α-MoB2 [P6/mmm]; vdW-DF3-opt1; electronic DOS in a window of about ±0.4 eV centered on the Fermi energy 0.488 states/eV per atom
SrSeO4 [I41/a], -0.75% (001) biaxial strain; HSE06 hybrid DFT; computed smallest valence-to-conduction band gap at the same k-point 5.975 eV
cesium beryllium bromide (CsBeBr3) [C2/m]; DFT (PBEsol); Hill-averaged shear modulus G_H 4.42 GPa; VRH Young's modulus 11.48 GPa; frequency of the highest optical mode at Γ in the computed cell 535.8 cm-1; Voigt-Reuss-Hill Poisson ratio ν_VRH 0.300; longitudinal sound speed in the polycrystalline material 1.988 km s⁻¹; speed of sound (shear waves, polycrystal) 1.063 km s⁻¹
Y2ScInN4 [Pmm2], -1.2% uniaxial strain along [001]; HSE06 hybrid DFT; computed smallest valence-to-conduction band gap at the same k-point 1.831 eV